Calculated properties

Co3Sn2 in C2/m, monoclinic was studied in r2SCAN meta-GGA, where its highest spin magnetic moment among all atomic sites equals 1.617 μ_B.